According to harmonic transition-state theory on RPBE//rev-vdW-DF2, the reaction Ir(EtCp)(chd)* → Ir(EtCp)* + chd* on Ir(111) precovered with 5.0 O per nm² (1.61 nm² cell, chd: 1,3-cyclohexadiene) (remark: an adsorbed state may be short-lived; the path may rise further; only an estimate, as no saddle converged; may be too fast, as any rise to the separated fragments isn't counted; the reactant is unbound in this method, so this means little) has a log10(k_f/s⁻¹) at 200 °C of 7.5, a log10(k_f/s⁻¹) at 300 °C of 8.2 and a log10(k_f/s⁻¹) at 400 °C of 8.7.

According to r2SCAN+rVV10, single V atom on suspended graphene with a hexavacancy (one C6 ring missing) whose 6 rim atoms are each saturated with one F (at its deepest site) (remark: a lower state that displaces an atom of the sheet isn't counted) has a d_⊥ from the sheet mid-plane of 0.01 Å, an atoms-in-molecules (AIM) charge on V of 1.60 e and a r_min(V–F) of 2.01 Å.

At the optB86b-vdW on r2SCAN geometries level, vacancy-assisted iron migration in NbB₂ (No. 191) (on Nb's site, paired with a vacancy of Nb) (remark: not checked against measurements; an upper bound; activation energies built on it missed their lab check) shows a migration barrier within the (001) plane of 4.54 eV, an upper bound on the barrier to 3D long-range migration, E_m of 6.33 eV and a peak energy of the highest impurity–vacancy exchange step, measured from the most strongly bound impurity–vacancy pair of 1.42 eV.

According to r2SCAN meta-GGA, an O atom (bonded to 1 Ga and 2 Zn; to 1 Ga and 3 Zn without the defect; 2.72 Å from the defect) at an O vacancy with one H 3.6 Å away (charge -1; as H on metal; the missing O was bonded to 2 In and 1 Ga; the metals nearest to the vacant site are Zn at 1.5 Å, In at 1.9 Å, Zn at 2.1 Å, Zn at 2.6 Å and Ga at 3.0 Å) in amorphous InGaZnO4 (cooled at 270 K/ps) (remark: such values missed their lab check; a learned potential made the glass; metals trap two of the electrons, and in HSE06 such forms are almost never as stable as charge +1; includes a lasting rearrangement of the glass) has a ¹⁷O quadrupole coupling constant (C_Q) of 5.36 MHz and a η (EFG) of 0.72.

At the ωB97M-V/SMD//B3LYP-D4 with no outer waters level, aqueous-phase [Ba(C₂H₃O₂)(OH)(H₂O)₄] (roughly capped trigonal prismatic, singlet, ligand bound by 2 carboxyl O; ligand, in any protonation state: acetate) shows a Wiberg bond index (WBI) for Ba–O(carboxyl) of 0.05, a WBO(Ba–OH) of 0.04, a lowest Ba–O(H2O) WBI of 0.03 and a max Wiberg BO for Ba–aqua bonds of 0.04.

According to r2SCAN meta-GGA, interstitial H in amorphous In-Ga-Mg oxide (In:Ga:Mg = 1:1:1) (154-atom sample no. 6, Fermi level at the conduction band minimum, against ½H2) (remark: a learned potential made the glass; the activation energy is too high, to judge by measurements on In-Ga-Zn oxides) has a sum of the lowest formation energy and the long-range migration barrier, charge +1 of 0.50 eV.

At the r2SCAN+rVV10 level, the reaction O-H* + (O)2BCl* → (O)3B* + HCl (later ligand exchange; following O-H* + BCl3 → O-BCl2* + HCl and then O-H* + O-BCl2* → (O)2BCl* + HCl; the grafted B is bonded to two O and one OH of the surface) on hydroxylated α-Al2O3(0001), with 15.3 bridging OH per nm² (1.37 nm² cell) shows a ZPE correction to the barrier of -0.05 eV and a zero-point vibrational contribution to the energy of reaction to the separated products of -0.14 eV.

At the r2SCAN on HSE06 geometries level, W_Hf–Mg_Hf in monoclinic HfO₂ (charge +1, spin 1/2, about C1 symmetry, nucleus: W with 7 O at 1.80 to 2.24 Å, part of the defect, 3.7 Å from the atom with the most spin) (remark: this charge is never the stable one) shows a spin density integrated over the atom's Voronoi cell of -0.001 electrons.

At the CCSD(T)//ωB97X-D3(BJ) level, the protonolysis reaction SiHI₂OCH₃(g) + CH₃OH(g) → SiI₂(OCH₃)₂(g) + H₂(g) (remark: the same calculation in ωB97M-V missed its lab check on activation energies; its basis overbinds saddles with such heavy atoms, so the barrier is probably too low) shows a Δ‡H at 298 K (singlet PES, referenced to separated reactants) of 111.7 kJ mol⁻¹.

At the transition-state theory on PBE0-D3(BJ) on r2SCAN+rVV10 geometries level, one Ar atom in non-crystalline GeO₂ (remark: not checked against measurements; a learned potential made the glass; uncertain by an order of magnitude or more; a real film may be far more permeable) shows a median log10 gas permeability over 5 cells (mol·m⁻¹·s⁻¹·Pa⁻¹, dilute limit, 25 °C) of -32.7, a median log10 gas permeability over 5 cells (mol·m⁻¹·s⁻¹·Pa⁻¹, dilute limit, 200 °C) of -25.8 and a median log10 gas permeability over 5 cells (mol·m⁻¹·s⁻¹·Pa⁻¹, dilute limit, 400 °C) of -22.3.

According to r2SCAN+rVV10, a shorted thin-film capacitor of wurtzite-structured Ga₀.₆₇Sc₀.₃₃N(0001) with Si-terminated CoSi₂(111) as top and bottom electrodes (8 cation planes thick, ordered alloy with zigzag chains of the rarer cation, fluorite-type CoSi2 strained to fit the film, abrupt single-domain model, at the interface that the polarization points toward) (remark: not checked against measurements) has a N_contacts/A for Sc(film)–Co(electrode) of 4.7 per nm², a shortest contact distance between film Sc and electrode Co atoms of 2.76 Å, a mean contact distance d(Sc_film–Co_electrode) of 3.18 Å, a N_contacts/A for Ga(film)–Co(electrode) of 3.5 per nm², a shortest contact distance between film Ga and electrode Co atoms of 2.80 Å and a mean contact distance d(Ga_film–Co_electrode) of 2.88 Å.

According to ωB97M-V/SMD//B3LYP-D4 with no outer waters, the aqueous conversion of [Ta(C9H6NO)(OH)4] (distorted octahedral, singlet, ligand bound by 1 phenolic O and 1 ring N) to [TaO(C9H6NO)(OH)2] (square pyramidal, singlet, ligand bound by 1 phenolic O and 1 ring N) (balanced by liquid water; ligand, in any protonation state: 8-hydroxyquinolinate) (remark: not checked against measurements) has a standard-state Gibbs free energy change (25 °C) of 22.2 kJ mol⁻¹.